Calculated properties

PET-OMat-S (machine-learned potential) predicts that rhombohedral ZnRh2Ba (#160) has a B_0 of 69 GPa.

GGA-PBEsol predicts that a neutral Sn vacancy defect (site 2 of 2) in monoclinic Sn4PbMgSe6 (#10) (24-atom cell, from the pure elements) has a defect formation enthalpy ΔH_f of 0.83 eV.

BEEF-vdW gives monoclinic ReMoTaSe6 (#8) a ΔH_f of -0.60 eV/atom.

HSE gives a Co-on-Cd substitution in chalcopyrite CdGeP2 (#122) (1 in 10) a calculated largest energy gap near the Fermi level of 1.691 eV, a calculated electronic gap between occupied and empty levels of 1.691 eV, a total spin magnetic moment of the cell of 3 μ_B and a maximum site-projected spin moment of 2.497 μ_B. As measured, undoped CdGeP2 (chalcopyrite, I-42d) has a band gap of 1.72 eV (298 K, direct).

GGA-PBEsol predicts that a Sb-on-Ge substitution in triclinic Ge2SnTe4 (#2) (1 in 10) has a unit-cell edge length a of 4.053 Å, a b lattice parameter of 7.093 Å, a unit cell dimension c of 8.238 Å, an average bond length at the dopant site (6 nearest neighbors) of 3.017 Å and a volume change per atom of 1.698 %.

rev-vdW-DF2 gives the (100) facet of tetragonal AuRbS2 (#127) (15.3 Å film) an ionization energy of 5.46 eV.

TASK predicts that tetragonal PdRhLaSbAs (#129) has an electronic density of states near the Fermi level (within about 0.2 eV) of 0.380 states/eV per atom.

GGA-PBEsol predicts that hexagonal Al2Pd4TiHf (#187) has a ΔH_f of -0.77 eV/atom.